LuRhIn in Pnma, r2SCAN structure, axes b < a < c
functional: PBEsol
average carrier speed at the Fermi level: 5.09 ×10⁵ m/s

LiMgPdSn in F-43m, at the r2SCAN equilibrium geometry
functional: r2SCAN + SOC
average carrier speed at the Fermi level: 10.4 ×10⁵ m/s

FeB-type HfSi in Pnma, r2SCAN structure, axes b < c < a
functional: HSE06
average carrier speed at the Fermi level: 6.51 ×10⁵ m/s

ScCd3 in P63/mmc, r2SCAN structure
functional: PBEsol
average carrier speed at the Fermi level: 5.50 ×10⁵ m/s